tetragonal PdPtFeTa in I-4m2, +2% biaxial strain in the (001) plane, other dimensions held
functional: DFT-PBEsol
near-Fermi-level density of states (DOS, window half-width ≈ 0.2 eV): 1.136 states/eV per atom
average v_F: 2.407 10⁵ m/s
spin polarisation of the electronic states near the Fermi level: -68.62 %
largest atomic spin magnetic moment: 2.130 Bohr magnetons
total energy per atom referenced to zero strain: 18.24 meV per atom
average in-plane normal stress (+ tensile, − compressive): 9.660 GPa

ZrNi2Si2 in I4/mmm, +1.2% biaxial strain in the (001) plane
functional: DFT-r2SCAN
near-Fermi-level density of states (DOS, window half-width ≈ 0.2 eV): 0.516 states/eV per atom
total energy per atom referenced to zero strain: 2.863 meV per atom
average in-plane normal stress (+ tensile, − compressive): 2.844 GPa

TaNbSi2C4 in P3m1
functional: DFT-PBEsol
remark: doubtful: the average over energy may be far from the value at the Fermi level itself, and can even change the other way
near-Fermi-level density of states (DOS, window half-width ≈ 0.2 eV): 0.317 states/eV per atom

CaYRh2 in P4/mmm
functional: r2SCAN+SOC
remark: doubtful
near-Fermi-level density of states (DOS, window half-width ≈ 0.2 eV): 0.408 states/eV per atom
average v_F: 6.356 10⁵ m/s

CuNiSn4 in P4/mmm
functional: HISS
near-Fermi-level density of states (DOS, window half-width ≈ 0.2 eV): 0.320 states/eV per atom

cubic RhNa2 in Fm-3m, at 3 GPa
functional: r2SCAN+SOC
near-Fermi-level density of states (DOS, window half-width ≈ 0.2 eV): 1.302 states/eV per atom
largest atomic spin magnetic moment: 0.038 Bohr magnetons

cubic CoMnTe in F-43m, -3% uniaxial strain along [111]
functional: DFT-PBEsol
near-Fermi-level density of states (DOS, window half-width ≈ 0.2 eV): 0.404 states/eV per atom
average v_F: 4.751 10⁵ m/s
spin polarisation of the electronic states near the Fermi level: 100 %
largest atomic spin magnetic moment: 3.409 Bohr magnetons
total energy per atom referenced to zero strain: 6.825 meV per atom
uniaxial tensile stress (negative in compression): -4.631 GPa

orthorhombic Ni5Ir in Cmmm, -2.25% biaxial strain in the (010) plane, other dimensions held
functional: DFT-r2SCAN
near-Fermi-level density of states (DOS, window half-width ≈ 0.2 eV): 1.107 states/eV per atom
spin polarisation of the electronic states near the Fermi level: -65.83 %
largest atomic spin magnetic moment: 0.829 Bohr magnetons
total energy per atom referenced to zero strain: 19.46 meV per atom
average in-plane normal stress (+ tensile, − compressive): -13.17 GPa

TaRh2Zn in Pmmm
functional: DFT-HSE06
near-Fermi-level density of states (DOS, window half-width ≈ 0.2 eV): 0.357 states/eV per atom
average v_F: 5.347 10⁵ m/s
Hill shear modulus: 71.82 GPa
isotropic Young's modulus in the Voigt–Reuss–Hill (VRH) scheme: 193.2 GPa
Hill-averaged Poisson ratio: 0.345
longitudinal acoustic velocity (polycrystalline average): 4.880 km/s

CaYPd4Mg2 in P-6m2
functional: SCAN
near-Fermi-level density of states (DOS, window half-width ≈ 0.2 eV): 0.386 states/eV per atom

PdNi2Al in P4/mmm, -1.5% uniaxial strain along [001], other dimensions held
functional: DFT-HSE06
near-Fermi-level density of states (DOS, window half-width ≈ 0.2 eV): 0.233 states/eV per atom
spin polarisation of the electronic states near the Fermi level: 3.32 %
largest atomic spin magnetic moment: 0.760 Bohr magnetons
total energy per atom referenced to zero strain: 2.044 meV per atom
uniaxial tensile stress (negative in compression): -3.467 GPa

tetragonal Au5Ta in P4/mmm
functional: r2SCAN+SOC
near-Fermi-level density of states (DOS, window half-width ≈ 0.2 eV): 0.430 states/eV per atom